Task: estimate the r2SCAN result for La2ZnTi3O10 (#119).
Answer: elastic modulus c11 338 GPa, elastic modulus c12 97.4 GPa, elastic modulus c13 115 GPa, elastic modulus c33 147 GPa, elastic modulus c44 65.8 GPa and elastic modulus c66 100 GPa

Q: What does r2SCAN+rVV10 give for VSe5 (Cmcm)?
A: The vanadium phonon band centre is 259 cm^-1 and the selenium phonon band centre is 142 cm^-1.

Task: estimate the r2SCAN result for TlIO3 (R3m).
Answer: √⟨u²⟩ per Cartesian component for Tl at 298 K 0.177 Å, √⟨u²⟩ per Cartesian component for I at 298 K 0.108 Å and √⟨u²⟩ per Cartesian component for O at 298 K 0.188 Å

Q: What does r2SCAN+rVV10 give for ordered Rb0.5Li0.5LaSe2 (#63) (evaluated at temperature T = 300 K)?
A: The κ_L ∥ a (within one 100 nm grain) is 1.9 W/(m K), the lattice thermal conductivity κ_L of an individual 100 nm crystallite along the b axis is 1.0 W/(m K) and the phonon thermal conductivity in the c direction inside one 100 nm grain is 1.1 W/(m K).

Q: What does r2SCAN give for cubic Zn2Ti3O8?
A: The √⟨u²⟩ per Cartesian component for Zn at 0 K is 0.041 Å, the √⟨u²⟩ per Cartesian component for Ti at 0 K is 0.041 Å and the √⟨u²⟩ per Cartesian component for O at 0 K is 0.054 Å.

Q: What does r2SCAN+U give for TiV3O8 (#9)?
A: The distance to the convex hull is 22 meV atom⁻¹ and the theoretical density is 3.92 g/cm^3.

Task: estimate the r2SCAN result for Ti3SnO7 (P21/m).
Answer: enthalpy of formation -2.9 eV/atom

Task: estimate the r2SCAN result for Dy2O2(CN2) (#164).
Answer: root mean square atomic displacement (Dy, ∥ c, 298 K) 0.067 Å, square root of the mean-square displacement (MSD) of Dy along an axis normal to c at 298 K 0.069 Å, root mean square atomic displacement (C, ∥ c, 298 K) 0.073 Å, square root of the mean-square displacement (MSD) of C along an axis normal to c at 298 K 0.088 Å, root mean square atomic displacement (O, ∥ c, 298 K) 0.079 Å and square root of the mean-square displacement (MSD) of O along an axis normal to c at 298 K 0.078 Å

Task: estimate the r2SCAN result for SrGe2B2O8 (Pnma).
Answer: √⟨u²⟩ per Cartesian component for Sr at 0 K 0.041 Å, √⟨u²⟩ per Cartesian component for Ge at 0 K 0.034 Å, √⟨u²⟩ per Cartesian component for B at 0 K 0.051 Å and √⟨u²⟩ per Cartesian component for O at 0 K 0.057 Å

Q: What does HSE06 give for Y-114 (BaYCo4O7) (#36)?
A: The high-frequency relative permittivity is 4.36, the index of refraction (n) is 2.09, the Δn is 0.050, the reflectance R (hν < E_g) is 0.124 and the electronic part of the polarisability (α_el) is 22.5 Å³ per formula unit.

Task: estimate the r2SCAN+rVV10 result for IrSbS4 (#12).
Answer: √⟨u²⟩ per Cartesian component for Ir at 0 K 0.028 Å, √⟨u²⟩ per Cartesian component for Sb at 0 K 0.035 Å and √⟨u²⟩ per Cartesian component for S at 0 K 0.047 Å

Q: What does r2SCAN + SOC give for conduction electrons in alpha-cesium tin tribromide (remark: The undoped crystal's own electrons and holes change the coefficient by 10 μV/K or more up to 10¹⁸ per cm³ at 600 K and up to 10¹⁹ at 900 K, and the second set's often at heavier doping and lower temperature too. Those values, of which some even have their sign reversed, hang on the gap, and on giving electrons and holes the same relaxation time. r2SCAN usually makes a gap too narrow. HSE06 gives these bands a gap of 0.34 eV)?
A: The thermoelectric power (TEP) at 900 K with doping of 1e+18 per cubic centimetre is 19 μV/K, the thermoelectric power (TEP) at 900 K with doping of 1e+19 per cubic centimetre is -237 μV/K and the thermoelectric power (TEP) at 900 K with doping of 1e+20 per cubic centimetre is -165 μV/K.